DFT results

MoSnS3Se (space group P3m1), on the lattice of MoReS3Se by vdW-DF-C09 -> density of states within about 0.4 eV of the Fermi level 0.281 states/eV per atom
ordered CdS$_{0.5}$Se$_{0.25}$Te$_{0.25}$ (space group R3m), +2% biaxial strain parallel to (0001), zero out-of-plane strain by GGA-PBEsol -> calculated band gap 0.00 eV
W$_{5}$Ti (space group Cmmm) by GGA-PBE -> volume 16.1 Å³/atom
Al$_{2}$NiW (space group Fm$\bar{3}$m) by MACE-MPA-0 (machine-learned potential) -> lowest optical phonon at the zone centre (negative if imaginary) 157.5 cm⁻¹
face-centered cubic Rh, at p = 6 GPa by GGA-PBE -> calculated band gap 0.00 eV; vs experimental value: Rh (Fm-3m) at ambient pressure: band gap 0 eV (a metal, no gap)
SnTiPb$_{2}$O$_{6}$ (space group P4mm) by GGA-PBEsol -> calculated band gap 1.66 eV
WTiNa$_{2}$O$_{6}$ (space group R3) by PET-OMAD-S (machine-learned potential) -> lowest optical phonon at the zone centre (negative if imaginary) 68.56 cm⁻¹
wurtzite AlSb, strained +4.5% in shear between [1$\bar{1}$00] and [0001] by GW (G₀W₀@PBE) -> calculated smallest direct gap 1.534 eV; vs experimental value: unstrained AlSb (phase not stated): smallest direct gap 2.3 eV (0 K, at zone centre)
Al$_{6}$GaPAs$_{6}$ (space group Cm) by AM05 -> hole mass (harmonic mean over directions) 0.231 m_e
NiC$_{2}$N$_{2}$S$_{2}$, 2D sheet by r2SCAN+rVV10 -> largest spin moment on one atom 1.383 μB
ordered In$_{0.5}$Ga$_{0.5}$Sb (space group P3m1) by r2SCANh (remark: doubtful: the step to a band edge, which was taken from another method's bands, may not hold here) -> calculated smallest direct gap 0.444 eV; vs experimental value: In0.5Ga0.5Sb (alloy, F-43m): band gap 0.43 eV
InSc$_{2}$YN$_{4}$ (space group I$\bar{4}$m2), +1.5% (001) biaxial strain by PET-OMAD-S+D3(BJ) (machine-learned potential) -> energy relative to the unstrained cell 6.232 meV/atom, mean in-plane stress, positive in tension 5.350 GPa